Calculated properties

OH-terminated amorphous SiO<sub>2</sub> (4.1 OH/nm²), reaction O-H* + (O)2BCl* → (O)3B* + HCl (later ligand exchange; following O-H* + BCl3 → O-BCl2* + HCl and then O-H* + O-BCl2* → (O)2BCl* + HCl; the grafted B is bonded to two O of the surface), 1.45 nm² supercell | r²SCAN+rVV10 (remark: may be largely strain; one patch of a glass that a learned potential made) | change in zero-point energy on reaction to the separated products -0.12 eV
amorphous InGaZnO4 of low density (5.24 g/cm³), O atom (neighbours Ga at 1.79 Å (which has 4 O), Zn at 2.08 Å (4 O), In at 2.21 Å (6 O), In at 2.28 Å (5 O); 2.61 Å from the defect) at interstitial H (charge -1; as H on metal; nearest metals In at 1.8 Å, Zn at 2.0 Å, Zn at 2.4 Å, Zn at 2.5 Å and In at 3.2 Å) | r²SCAN ΔSCF (remark: not checked against measurements; a learned potential made the glass; usually not the lowest form at this charge; without the cell's charged background, about 0.2 eV higher per unit of positive charge) | E<sub>B</sub>(O 1s) − ⟨E<sub>B</sub>(O 1s, defect-free film)⟩ -0.20 eV